Calculated properties

GGA-PBEsol gives a neutral N interstitial in BaSr4Ca4 (I4/mmm) (27-atom cell) a DOS near E<sub>F</sub> (about ±0.4 eV) of 1.245 states/eV per atom.
HSE gives Vac<sub>Si</sub><sup>×</sup> (10-fold site) in ordered Hf<sub>0.5</sub>Ti<sub>0.5</sub>V<sub>4</sub>Si<sub>3</sub> (C2) (calculated in a cell of 32 atoms) a DOS near E<sub>F</sub> (about ±0.4 eV) of 0.534 states/eV per atom.